Task: estimate the BEEF-vdW result for Sr substituting for Ca in Ca2RuIr3Si4 in P-4m2 (1 in 8) (remark: doubtful: it includes the strain energy of another functional's geometry).
Answer: substitutional energy 0.3 eV

Task: estimate the HSE result for Ba3Sr3Mg3Zn2HgN3 in Pmmm.
Answer: electronic density of states near the Fermi level (within about 0.4 eV) 0.566 states/eV per atom and highest Gamma-point phonon wavenumber of the calculated cell 557.3 cm⁻¹

Q: What does r²SCAN give for MnFeZnAl in Pmmm?
A: The magnetic moment is 1.4 μ_B/atom.

Task: estimate the r²SCAN result for the (110) surface of TiPdZn2 in F-43m (8.6 Å thick film).
Answer: mean nearest-neighbour distance 2.600 angstrom, film thickness (nucleus to nucleus) 6.728 angstrom and min. internuclear distance 2.549 angstrom

Task: estimate the GGA-PBEsol result for a Sb_As center in SrRh6GeAs3 in P-6m2 (on 1 of 9 sublattice sites).
Answer: electronic density of states near the Fermi level (within about 0.4 eV) 0.460 states/eV per atom

Q: What does GGA-PBEsol give for a Vac_Nb^0 center (site 2 of 3) in ordered Ta0.375Nb0.625 in P4/mmm (in the niobium-rich limit, using a cell of 32 atoms)?
A: The E_form is 3.1 eV.

Q: What does GGA-PBEsol give for a neutral Pd-on-In antisite (8-fold site) in MgPd4In3 in I4/mmm (32-atom cell)?
A: The electronic density of states near the Fermi level (within about 0.4 eV) is 0.373 states/eV per atom.

Task: estimate the r²SCAN+SOC result for the (100) surface of VW4Si3 in I4/mcm (9.6 Å thick film).
Answer: electronic density of states near the Fermi level (within about 0.2 eV) 0.639 states/eV per atom

Task: estimate the HSE06+D3 result for TaCl3Br in C2/m.
Answer: cell volume per atom 27 Å^3/atom

Task: estimate the r²SCAN result for RhSbO4 in P21/c.
Answer: heat of formation -1.3 eV per atom

Q: What does GGA-PBEsol give for Pt2AuZn3 in P4/mmm?
A: The electronic density of states near the Fermi level (within about 0.2 eV) is 0.258 states/eV per atom, the polycrystalline shear modulus in the Voigt-Reuss-Hill approximation is 47.83 GPa, the polycrystalline Young's modulus (Hill) is 131.6 GPa, the elastic constant C11 is 250.8 GPa, the elastic constant C12 is 132.5 GPa and the elastic constant C13 is 157.0 GPa.

Q: What does r²SCAN give for Pd4Cu3Ga in I4/mmm?
A: The unit-cell parameter a is 4.242 angstrom and the lattice parameter c is 11.92 angstrom.

Task: estimate the SOGGA result for a Vac_Zn^0 center in Ir3Zn in P-6m2 (in the iridium-rich limit, using a cell of 36 atoms) (remark: doubtful: it includes the strain energy of another functional's geometry).
Answer: E_form 1.9 eV

Task: estimate the HSE result for Hf5C4N in I4/m (remark: doubtful: it includes the strain energy of another functional's geometry).
Answer: heat of formation -1.3 eV per atom

Q: What does r²SCAN give for the (110) surface of ScPdIn2 in C2/m (11.2 Å film)?
A: The work function φ is 4.0 eV.

Q: What does BLYP give for the (001) surface of WCr in P4/nmm (6.0 Å thick film)?
A: The electronic density of states near the Fermi level (within about 0.2 eV) is 1.369 states/eV per atom.